Compound & Space group & Functional & Split-off energy Δ$_{0}$ at the VBM in r²SCAN [eV] & r2SCAN spin splitting at the valence band maximum [meV] & VBM k-linear spin-splitting strength (r2SCAN+SOC) [eV Å] & Rashba contribution to the spin texture at the valence band edge (r2SCAN) [%] & r2SCAN spin splitting at the conduction band minimum [meV] \\
\hline
tetragonal Zn$_{3}$BeSe$_{4}$ & I$\bar{4}$2m & r²SCAN with spin-orbit coupling & 0.384 & 0.000 & 0.00 & 0.00 & 0.000 \\